compound; symmetry; system; functional; remark; result
trigonal Sc2Y; P-3m1, no. 164; substitutional zirconium impurity at the yttrium site, 1 out of 9; r²SCAN; -; density of states within about 0.4 eV of the Fermi energy 1.643 states/eV per atom
θ-CuAl2; -; substitutional niobium impurity at the copper site, with 6.25% niobium; HSE06; -; density of states within about 0.4 eV of the Fermi energy 0.310 states/eV per atom
monoclinic Ga3In2As3Sb2; Cm, no. 8; neutral indium on the gallium site (next to 3 As and 1 Sb), calculated in a cell of 30 atoms; r2SCANh+SOC; -; "calculated largest gap near EF 0.306 eV; calculated energy of the lowest unoccupied state relative to the highest occupied state 0.306 eV"
ScAuGa; P63/mmc; neutral Ga-on-Sc antisite, 36-atom cell; HSE06; -; density of states within about 0.4 eV of the Fermi energy 0.353 states/eV per atom
L12-ordered Pt3Co; -; substitutional zirconium impurity at the cobalt site, 1 out of 8; PBEsol+DMFT; -; "maximum long-time d-shell magnetic moment in the paramagnetic phase 1.731 Bohr magnetons; instantaneous d-shell moment (maximum over sites) 1.944 Bohr magnetons"
monoclinic Ga2Se3; C2/m, no. 12; ultrathin sheet, 2 layers thick; PET-MAD-S 1.6+D3(BJ) (machine-learned potential); -; cleavage energy 0.28 J/m2
Ba2WO3F4; Cc; Br substituting for O (site 3 of 3), 1 in 12; r2SCAN+D3(BJ); -; "calculated largest gap near EF 3.444 eV; calculated energy of the lowest unoccupied state relative to the highest occupied state 0.519 eV"
SiSbSe3; R-3; -; r2SCAN+D3(BJ); -; average electron effective mass 0.18 m₀
trigonal Zn5CdO6; P31m, no. 157; neutral oxygen-site vacancy (site 3 of 3), 36 atoms per supercell, pure elements as reference; vdW-DF-cx; doubtful: it includes the strain energy of another functional's geometry; ΔEf 4.07 eV
trigonal Sn3Ge2S2Se8; P-3m1, no. 164; -; HSE06+D3(BJ); -; density of states within about 0.4 eV of the Fermi energy 0.049 states/eV per atom
CaAsSe3; P1; -; HSE06; -; "calculated largest gap near EF 1.894 eV; calculated energy of the lowest unoccupied state relative to the highest occupied state 1.894 eV"
tetragonal Zn2CdPbSe4; I-4, no. 82; -; HISS; -; calculated band gap Eg 1.82 eV
tetragonal PbSr4O5; I4, no. 79; substitutional tin impurity at the lead site, 1 out of 4; HSE06; -; "calculated largest gap near EF 3.384 eV; calculated energy of the lowest unoccupied state relative to the highest occupied state 3.384 eV"
tetragonal AlAg3La; I4mm, no. 107; (100) surface plane, d_slab = 4.3 Å; HSEsol; doubtful: it includes the strain energy of another functional's geometry; γ_surf 1.05 J/m2
cubic Cr3NbC4; Pm-3m, no. 221; -; r²SCAN; -; "density of states within about 0.4 eV of the Fermi energy 0.496 states/eV per atom; spin polarization ratio near the Fermi energy 78.62 %; largest local spin magnetic moment μ_spin 2.197 Bohr magnetons"
trigonal MoTaS3Se; P3m1, no. 156; substitutional arsenic impurity at the selenium site (next to 3 Ta), 1 out of 6; SevenNet-l3i5 (machine-learned potential); doubtful: it includes the strain energy of another functional's geometry; substitution energy E_sub 0.84 eV